compound & space group & system & theory & remark & result \\
\hline
the gas-phase dissociative ionization e⁻ + RhH(CO)4 → RhH(CO)3⁺ + CO + 2 e⁻ & - & - & PBE0-D3(BJ)//ωB97X-D3(BJ) & not checked against measurements & thermochemical threshold E$_{th}$(0 K) 9.28 eV \\
reaction SbOBr$_{3}$(g) → SbBr$_{3}$(g) + O(g) & - & - & B2GP-PLYP-D3(BJ)//ωB97X-D3(BJ) & not checked against measurements & dissociation energy at 0 K 2.38 eV \\
gas-phase dissociative electron attachment e⁻ + Mg(NMe2)2 → Mg(NMe2)⁻ + NMe2 & - & - & B2GP-PLYP-D3(BJ)//ωB97X-D3(BJ) & not checked against measurements & thermochemical threshold E$_{th}$(0 K) 1.76 eV \\
gaseous Ga(vinyl)3 & - & name: trivinylgallium & r2SCAN-D4//ωB97X-D3(BJ) & not checked against measurements & IE_v 9.09 eV; IP_ad 8.42 eV; adiabatic electron affinity 0.51 eV; VDE of the anion 0.98 eV \\
2nd TS for Si-O cleavage with H$_{2}$F$_{3}$⁻(aq) as the etching species and the Si(OH)F$_{2}$-OSiH$_{3}$ cluster standing in for SiO$_{2}$ & - & 3 further explicit waters, etchant at 1 mol/L, associative path; at this point: H transfer & B3LYP-D4/C-PCM & - & Si(central)–O(leaving) bond length 1.664 Å; imaginary frequency magnitude 541 cm^-1 \\
bare Ru(0001) as against amorphous SiO$_{2}$ with 4.1 × 10¹⁴ OH/cm² & - & initial uptake of (diisopropylamino)silane with no inhibitor, precursor pressure of 10 Pa & transition-state theory on rev-vdW-DF2//r2SCAN+rVV10 (no better than guessing on published processes) & this method missed its lab check on sticking probabilities; first steps on ideal surfaces, not a film's selectivity; one patch of a glass that a learned potential made; the reference surface relaxed to a lower form; the slab has a lower form; this approach missed its lab check on selectivity; uptake on Ru(0001) may be too high & log10 of the ratio of the uptake rate on Ru(0001) to that on SiO$_{2}$ at 150 °C 0.1; log10 of the ratio of the uptake rate on Ru(0001) to that on SiO$_{2}$ at 250 °C 1.0; log10 of the ratio of the uptake rate on Ru(0001) to that on SiO$_{2}$ at 350 °C 1.9 \\
gas-phase dissociation Fe(CO)3(SMe2) → Fe(CO)3 + Me2S & - & - & ωB97M-V//ωB97X-D3(BJ) & not checked against measurements; a ground state's spin is unsure & dissociation energy at 0 K 1.21 eV \\
extra Al atom in amorphous fluorosilicate glass (SiOF) with 7% F & - & for q = +3, averaged over cells with only the lowest-energy site of each counted & r2SCAN & this method missed its lab check; the glass is a bond-switching model & shortest interatomic distance from Al 1.73 Å \\
tantalum nitride & P$\bar{6}$m2 & WC structure, under uniaxial compressive stress along [2$\bar{1}$$\bar{1}$0] & r2SCAN & past the first instability in r2SCAN & d$_{min}$(Ta–N) at peak stress (neighbor pairs of the unstrained lattice) 2.12 Å; maximum Ta–N bond length at peak stress (bonds as defined in the unstrained crystal) 2.29 Å \\
two-atom system of uncharged Ni and Ga in free space & - & lowest-lying state found, measured from the free-atom dissociation limit & scalar-relativistic MP2 & not checked against measurements & interaction energy at a separation of 1.1 Å 55.41 eV; interaction energy at a separation of 1.2 Å 32.86 eV; interaction energy at a separation of 1.3 Å 18.21 eV \\
4H-silicon carbide & P6$_{3}$mc & As on the Si site neighboring interstitial C, 4H polytype, charge 0, spin 1/2, on the hexagonal site of Si, about Cs symmetry, nucleus: C with 3 Si at 1.87 to 1.90 Å and 1 As at 1.90 Å, 3.0 Å from the atom with the most spin, mean of 2 alike & DD-PBE0 on HSE06 geometries & - & A$_{iso}$(¹³C) 25.5 MHz; ¹³C anisotropic hyperfine parameter b (A∥ = a + 2b) 2.90 MHz; net unpaired spin inside the atomic Voronoi polyhedron 0.028 electrons \\
non-crystalline In–Ga–Zn oxide with [In]:[Ga]:[Zn] = 10:1:1 & - & O atom (bonded to 3 In and 1 Zn; 3.07 Å from the defect) at interstitial H (charge -1; as a hydroxyl; nearest metals In at 2.6 Å, Ga at 2.7 Å, In at 2.7 Å, In at 3.1 Å and Zn at 3.2 Å) & r2SCAN & not checked against measurements; a learned potential made the glass; metals trap two of the electrons, and in HSE06 such forms are almost never as stable as charge +1; includes a lasting rearrangement of the glass; without the cell's charged background, about 0.2 eV higher per unit of positive charge; with the core hole its sign may differ & O 1s binding energy shift without final-state effects, relative to the O average in the defect-free film 0.38 eV; initial-state chemical shift of the O 1s XPS binding energy from the same atom's defect-free value -0.15 eV \\
alpha-quartz SiO2 & P3221 & C on Si's site, in its lowest form at each charge & DD-r2SCAN & not checked against measurements & relaxation volume in charge state +1 with the Fermi level at the valence band maximum -15.3 Å³; relaxation volume at charge +1, Fermi level at the bottom of the conduction band 5.3 Å³ \\
ZnInGaO4 & R3m & Si on In's site, ordered model, charge +1, no free-carrier scattering, 1e20 defects/cm³, averaged over directions & r2SCAN + T-matrix and Boltzmann transport & this method missed its lab check on dopants that give free carriers; the real, disordered material conducts heat much less well & LTC at room temperature with the defect modelled solely by its mass difference ΔM 23.1 W/m·K \\
aqueous conversion of [Ta(C2H4O2)(OH)3(H2O)] (distorted octahedral, singlet, ligand bound by 2 alcohol O) to [Ta(C2H5O2)(OH)4(H2O)] (octahedral, singlet, ligand bound by 1 alcohol O, protonated at alcohol O) & - & balanced by liquid water; ligand, in any protonation state: ethylene glycol & LC-ωPBE-D3(BJ)/SMD//B3LYP-D4 with no outer waters & not checked against measurements & ΔG° at 25 °C 17.4 kJ mol⁻¹ \\
bare Cu(111) & - & reaction Ru(EtCp)2 → C14H17Ru* + H* (by C-H scission; Ru(EtCp)2 = bis(ethylcyclopentadienyl)ruthenium) at a full inhibitor layer of butanethiol (bound by BuSH → C4H9S* + ½ H2; 6.1 per nm²), less one molecule per cell,, 1.48 nm² cell, gas at 10 Pa & transition-state theory on r2SCAN+rVV10 & not checked against measurements; an unconfirmed saddle; assumes that the H is carried off; with estimated vibrations & log10 of the site-normalised net rate (s⁻¹) at 150 °C, parallel reactions not considered -18.6; log10 of the site-normalised net rate (s⁻¹) at 250 °C, parallel reactions not considered -15.2; log10 of the site-normalised net rate (s⁻¹) at 350 °C, parallel reactions not considered -12.8 \\